| Crystal | Symmetry | Case | Method | Lowest of the three local vibrational mode energies of Ar (host atoms fixed) [meV] | Energy quantum of the second-highest of the three localised argon vibrations with the host held fixed [meV] | Energy of the highest of the three local vibrational modes of Ar in a frozen host lattice [meV] |
|---|---|---|---|---|---|---|
| purple plague | Fm-3m, no. 225 | one Ar atom captured by the Al monovacancy, Ar adjacent to 4 Au and 6 Al | r²SCAN | 17 | 17 | 17 |
| dinickel silicide | Pnma, no. 62 | one Ar atom captured by the Si monovacancy, Ar adjacent to 10 Ni and 2 Si | r²SCAN | 24 | 25 | 27 |